Computed values

initially bare Ag(111), after adsorbing 27.8 F per nm², reaction F(g) → F(surface), 0.86 nm² cell
functional: r2SCAN+rVV10
remark: this method missed its lab check; a rebuilt layer, which a real surface needn't reach
mean reaction energy (from zero up to this coverage): -3.39 eV